First-principles data

| Crystal | Space group | Case | Functional | Remark | Result |
|---|---|---|---|---|---|
| the reaction MoH2Cp2(g) + Si2H6(g) → MoSi2(s) + 2 CpH(g) + 3 H2(g) | - | - | RPBE//rev-vdW-DF2 | this method missed its lab check, putting depositions too far uphill | ΔE_elec of reaction -1.64 eV; ΔG_rxn (200 °C, each gas at 1 bar) -3.38 eV; ΔG_rxn (300 °C, each gas at 1 bar) -3.73 eV; ΔG_rxn (400 °C, each gas at 1 bar) -4.09 eV |
| amorphous In-Ga oxide (In:Ga = 1:2) | - | O atom (bonded to 4 Ga; 3.28 Å from the defect) at interstitial H (charge -1; as a hydroxyl; nearest metals Ga at 2.4 Å, Ga at 2.4 Å, Ga at 2.5 Å, In at 2.6 Å and Ga at 3.1 Å) | LAK on r2SCAN geometries | such values missed their lab check; a learned potential made the glass; metals trap two of the electrons, and in HSE06 such forms are almost never as stable as charge +1; includes a lasting rearrangement of the glass | nuclear quadrupole coupling constant C_Q of ¹⁷O -2.82 MHz |
| aqueous cleavage of the Si-N bond of Si(OPO(OH)2)(OH)2-NHSiH3 (a cluster model of nitride in phosphoric acid) by H2F3⁻ | - | associative pathway, 3 additional explicit waters, etchant concentration 1 mol/L | ωB97M-V/C-PCM//B3LYP-D4 | this method missed its lab check; ωB97M-V's Si-N barriers are far below those from measured etch rates | free energy of activation ΔG_act (25 °C, max. rise from reactants or any prior minimum) 17.5 kJ/mol; log10 of the pseudo-first-order Eyring rate constant per bond in s⁻¹ at 25 °C and 1 mol/L etchant 9.7 |
| niobium diboride | P6/mmm | vacancy-mediated In diffusion, substituting for Nb, as a complex with a vacant Nb site | r²SCAN | - | Bader atomic charge of indium in the transition-state configuration 0.92 e; magnetic moment of In at the transition state 0 Bohr magnetons; saddle-point relaxation volume 7.6 Å³; d_min(In-B) at the TS 2.34 Å; d_min(In-Nb) at the TS 2.58 Å |
| gas-phase dissociative ionization e⁻ + Sn(NHMe)(NEtMe) → Sn(NHMe)⁺ + NEtMe + 2 e⁻ | - | - | CCSD(T)//ωB97X-D3(BJ) | not checked against measurements | Eth (thermochemical, 0 K) 9.19 eV |
| hydrogen interstitial (H_i) in a-In-Al-Zn-O with In:Al:Zn = 3:1:2 | - | average over sites | HSE06 | a learned potential made the glass; not checked against measurements; some of its traps are shallow in r2SCAN, and may ionise in a larger cell | reaction energy ΔE for converting the hydride to OH beside two trapped electrons in the -1 charge state -0.58 eV |
| monoclinic HfO2 | P21/c | In on Hf's site next to Si on Hf's site, charge 0, spin 1/2, about C1 symmetry, nucleus: Si with 5 O at 1.67 to 1.84 Å, part of the defect, 1.73 Å from the atom with the most spin | PBEsol on HSE06 geometries | a lower, rearranged state exists; the isotropic part lacks core polarization | ²⁹Si Fermi contact term 17.6 MHz; anisotropic ²⁹Si hyperfine constant b (A∥ = a + 2b) -0.46 MHz |
| clean monoclinic ZrO₂(1̄11) surface | - | Cl atom (bonded to Mo, and to Zr of the surface; Cl-Mo 2.59 Å, Cl-surface Zr 2.68 Å) of intact adsorbed MoOCl4, surface coverage 0.75 nm⁻² | HSE06 ΔSCF on r2SCAN+rVV10 geometries | not checked against measurements; partly dissociated, with a bond stretched by over 18% | Cl 2p3/2 core-electron binding energy shift (ΔCEBE) relative to Cl bound to Mo in an isolated MoOCl₄ molecule -2.21 eV |
| magnesium monoxide | - | N–vacancy defect pair (N(O)–V(Mg)), charge 0, spin 1/2, about Cs symmetry, nucleus: Mg with 5 O at 2.01 to 2.09 Å, 2.82 Å from the atom with the most spin | HSE06 | this charge is never the stable one; the isotropic part lacks core polarization | ²⁵Mg Fermi contact term a_iso -0.10 MHz; ²⁵Mg axial hyperfine parameter b (A∥ = a + 2b) -0.28 MHz |
| a bilayer of boron phosphide on WSSe (Se-W-S from the bottom) in AbA Bc stacking | - | sites lettered from the bottom, anions in capitals, strained to a common lattice | LDA | not checked against measurements | vdW gap d_vdW (atomic plane to atomic plane) 3.188 Å; potential step (top vacuum minus bottom vacuum) -509.3 mV; interlayer shear mode frequency in the rigid-layer approximation 29.8 cm^-1; ω_LBM (rigid layers) 57.0 cm^-1 |
| F- and NH-terminated amorphous Si₃N₄ (4.3 and 4.3 per nm², respectively) | - | surface N atom (bonded to H and 2 Si, and to Al of the adsorbate; 0.8 Å below the adsorbate-free surface's top heavy atom) beside intact adsorbed AlMe2Cl, surface coverage 0.86 nm⁻² | r2SCAN+rVV10 | one small patch, and a learned potential made the glass; the surface is metastable, as it has a lower form | N–H bond length 1.02 Å; shortest N–Si bond length 1.79 Å; length of the longest nitrogen–silicon bond 1.81 Å; length of the N-Al bond to the adsorbed species 2.03 Å |
| gallium monoarsenide | - | Ga–Si defect pair (Ga(As)–Si(As)), energetically preferred configuration in each charge state | r²SCAN | - | V_rel (q = -1, EF = VBM) 3.5 Å³; relaxation volume at charge -1, Fermi level at the bottom of the conduction band -14.2 Å³; (dE_f/dε_∥)_min over orientations, (001) biaxial strain, tension positive, q = -1, EF = E_VBM -44 meV/%; maximum dE_f/dε over defect orientations for biaxial tensile strain in the (001) plane, q = -1, EF at the VBM 34 meV/%; strain derivative of the defect formation energy for uniaxial stress along [110] (tensile strain positive), charge state -1, EF at the VBM, minimum over defect orientations -44 meV/%; max ∂E_form/∂ε for [110] uniaxial stress, tension positive, maximum taken over orientations, charge state q = -1, εF = VBM 76 meV/% |
| interstitial O near the interface of HfO₂/SiO₂ on Si(001) | - | 0.9 Å into the amorphous HfO2 from interface 2, the first interface of SiO2 with HfO2, bonded to 1 Hf + 1 O + 1 Si at charge 0, bonded to 1 Hf + 2 Si at charge -2 | r²SCAN | one site in one model; one charge is only metastable; includes a wider rearrangement of the stack; the defect moves or rebonds away from this site; not converged with the cell's size; its depth differs with its charge; the same calculation in HSE06 missed its lab check | E(0/-1) − EV, with EV of Si -0.84 eV; E(0/-2) − EV, with EV of Si -1.37 eV; E(-1/-2) − EV, with EV of Si -1.91 eV |
| gallium mononitride | - | In–Mg defect pair (In(Ga)–Mg(Ga)), charge 0, spin 1/2, about C1 symmetry, nucleus: N with 3 Ga at 1.91 Å and 1 Mg at 2.05 Å, with the most spin | HSE06 | may not be the lowest state of this charge; the cell is far too small for this state; sensitive to the k-mesh | local p-channel spin population (PAW-sphere projection) 0.056 electrons |
| alpha-aluminium oxide | R3̄c | La–H defect pair (La(Al)–Hᵢ), energetically preferred configuration in each charge state | DD-r2SCAN | not checked against measurements | V_rel (q = -1, EF = VBM) 23.5 Å³; relaxation volume at charge -1, Fermi level at the bottom of the conduction band 15.4 Å³; change in formation energy per unit tensile biaxial strain in the (001) plane for charge state -1 with the Fermi level at the valence band maximum -1016 meV/%; strain derivative of the defect formation energy for uniaxial stress along [100] (tensile strain positive), charge state -1, EF at the VBM, minimum over defect orientations -445 meV/%; max ∂E_form/∂ε for [100] uniaxial stress, tension positive, maximum taken over orientations, charge state q = -1, εF = VBM -285 meV/% |
| gas-phase dissociative ionization e⁻ + As(OH)(OiPr)2 → As(OiPr)2⁺ + OH + 2 e⁻ | - | - | r2SCAN-D4//ωB97X-D3(BJ) | not checked against measurements | Eth (thermochemical, 0 K) 10.31 eV |